Within harmonic transition-state theory on rev-vdW-DF2, the bond scission of adsorbed CH3CH(CH3)CHC(CH3)CH3 that gives CH3C(CH3)CHC(CH3)CH3* and H* on ruthenium (10-15) (remark: this method missed its lab check on barriers) is found to have a log10 of the rate constant of the forward reaction in s⁻¹ at 200 °C of 12.0, a log10 of the rate constant of the forward reaction in s⁻¹ at 300 °C of 12.3, a log10 of the rate constant of the forward reaction in s⁻¹ at 400 °C of 12.5, a base-10 logarithm of the per-site reverse rate constant in s⁻¹ at 300 °C and unit coverages of 6.0 and a base-10 logarithm of the reactive sticking coefficient at 300 °C of 0.0.
Within harmonic transition-state theory on optB88-vdW//rev-vdW-DF2, the reaction Mo(N(CH3)2)4* → Mo(CH3NCH2)(N(CH3)2)3* + H* on Mo(321) (remark: the same calculation in rev-vdW-DF2 missed its lab check on barriers; the barrier may be far too high, as the path may not begin at the reactant's lowest pose) is found to have a log10 of the rate constant of the forward reaction in s⁻¹ at 200 °C of 8.8, a log10 of the rate constant of the forward reaction in s⁻¹ at 300 °C of 9.5, a log10 of the rate constant of the forward reaction in s⁻¹ at 400 °C of 10.1, a base-10 logarithm of the per-site reverse rate constant in s⁻¹ at 300 °C and unit coverages of 1.2 and a base-10 logarithm of the reactive sticking coefficient at 300 °C of 0.0.